{"compound": "β-acetonitrile (C2H3N)", "space_group": "Cmc21", "system": "at 6 GPa", "method": "GW (G₀W₀@HSE06)", "calculated energy gap [eV]": 9.54}
{"compound": "SrMgAg2Au3", "space_group": "C2", "method": "N12", "atomic volume [Å3/atom]": 20.1}
{"compound": "HfZrN2", "space_group": "R-3m", "method": "optB88-vdW", "DOS near E_F (about ±0.2 eV) [states/eV per atom]": 0.320, "Fermi velocity averaged over the Fermi surface [10⁵ m/s]": 8.111}
{"compound": "Mg8SSe7", "space_group": "P3m1", "system": "-1.5% biaxial strain in the (0001) plane", "method": "vdW-DF-C09", "direction-averaged hole mass m_h (harmonic mean) [m0]": 0.751}
{"compound": "Cu2SnSb", "space_group": "P-6m2", "system": "same cell size and shape as Ni2SnSb", "method": "vdW-DF2", "DOS near E_F (about ±0.2 eV) [states/eV per atom]": 0.374}
{"compound": "Ba2IrO4", "space_group": "I4/mmm", "system": "+1% equibiaxial strain in (001)", "method": "PBEsol", "atomic volume [Å3/atom]": 15.2}
{"compound": "SrZrSb", "space_group": "I4/mmm", "system": "+1.2% biaxial strain in the (001) plane", "method": "MACE-MPA-0 (machine-learned potential)", "atomic volume [Å3/atom]": 29.8}
{"compound": "SnPb7Se4Te4", "space_group": "Pm", "method": "rev-vdW-DF2", "calculated energy gap [eV]": 0.36}
{"compound": "YAgSe2", "space_group": "R-3m", "method": "SevenNet-0 (machine-learned potential)", "polycrystalline shear modulus in the Voigt-Reuss-Hill approximation [GPa]": 8.90, "VRH Young's modulus [GPa]": 25.41, "C11 [GPa]": 93.70, "C12 [GPa]": 54.28, "C13 [GPa]": 43.67, "C33 [GPa]": 66.22}
{"compound": "Sn2SeSO10", "space_group": "C2", "system": "at 1.5 gigapascals", "method": "HSE06", "longest O–X distance (X = first-shell neighbor) [Å]": 1.919, "volume change [%]": -2.377}
{"compound": "CuNbSe3", "space_group": "C2/m", "method": "r²SCAN", "remark": "doubtful: the gap is so narrow that the bands may be crossed or inverted", "calculated E_g (direct) [eV]": 0.237}
{"compound": "BaSr2Cd3O6", "space_group": "C2", "method": "r²SCAN", "ΔH_f [eV/atom]": -2.01}
{"compound": "Na2AlFeO4", "space_group": "P2/m", "method": "PBEsol", "remark": "doubtful", "conduction-band effective mass [m0]": 3.63}
{"compound": "C2HgN2", "space_group": "I-42d", "system": "at 2 GPa", "method": "HSE06+D3", "conduction-band effective mass [m0]": 1.47}
{"compound": "Au3AsS3Te", "space_group": "R3m", "system": "same cell size and shape as Ag3AsS3Te", "method": "TASK", "DOS near E_F (about ±0.2 eV) [states/eV per atom]": 0.164}
{"compound": "FeIr2Zn", "space_group": "R-3m", "system": "tetrahedral spin order", "method": "r²SCAN", "remark": "doubtful", "DOS near E_F (about ±0.4 eV) [states/eV per atom]": 0.615, "ΔE vs. the FM-start solution [meV per Fe atom]": 100.9}
{"compound": "iron monosilicide (FeSi)", "space_group": "P21/c", "method": "r²SCAN", "net magnetic moment μ [Bohr magnetons per atom]": 0.48, "lab value": "FeSi (phase not stated): saturation moment per atom = 0.1 μB (5 K, disordered alloy, per Fe atom, magnetisation measurements)"}
{"compound": "K2AgAuTe2", "space_group": "P-6m2", "method": "r²SCAN", "a-axis length [Å]": 4.748, "c-axis lattice parameter [Å]": 9.709, "density [g/cm^3]": 5.591, "average nearest-neighbor distance ⟨d_NN⟩ [Å]": 3.048}
{"compound": "ScPtNiGa", "space_group": "P63mc", "method": "PBEsol+DMFT", "largest long-lived d-shell local moment in the paramagnetic state [μB]": 0.048, "largest equal-time local magnetic moment of any d shell [μB]": 0.992, "mass enhancement factor": 1.089}
{"compound": "Ag3CuIn2", "space_group": "Amm2", "method": "OFR2", "DOS near E_F (about ±0.2 eV) [states/eV per atom]": 0.264}
{"compound": "TaCd", "space_group": "Cmme", "method": "WC", "calculated energy gap [eV]": 0.00}
{"compound": "alpha-plumbous oxide", "system": "applied [100]–[001] shear of +2.25%", "method": "r²SCAN+rVV10", "average nearest-neighbor distance ⟨d_NN⟩ [Å]": 2.313, "distance from oxygen to the closest atom in its first coordination shell [Å]": 2.313, "longest O–X distance (X = first-shell neighbor) [Å]": 2.318}
{"compound": "C8H20AsLiO4", "space_group": "C2/c", "system": "at 9 gigapascals", "method": "r²SCAN+D3(BJ)", "a-axis length [Å]": 11.53, "lattice parameter b [Å]": 7.037, "c-axis lattice parameter [Å]": 10.85, "density [g/cm^3]": 1.979, "average nearest-neighbor distance ⟨d_NN⟩ [Å]": 1.189, "distance from carbon to the closest atom in its first coordination shell [Å]": 1.081}
{"compound": "MgBeZn4S6", "space_group": "Cm", "system": "-1% uniaxial strain along [100]", "method": "PBEsol", "direction-averaged hole mass m_h (harmonic mean) [m0]": 0.581, "E_strained − E_unstrained [meV/atom]": 0.568, "uniaxial stress (+ tensile, − compressive) [GPa]": -0.882}